When ordered Cd0.5Zn0.5Se (space group R3m) is calculated with SevenNet-l3i5+D3(BJ) (machine-learned potential), the volume is 26 Å³/atom.

When LiLaRu2O6 (space group Imm2) is calculated with MACE-MPA-0 (machine-learned potential), the volume is 12 Å³/atom.

When CeAsS (space group P4/nmm) is calculated with PBE, the volume is 22 Å³/atom.

When Pr2CuS4 (space group I4/mmm) (external pressure of 1 GPa) is calculated with MACE-MPA-0 (machine-learned potential), the volume is 21 Å³/atom.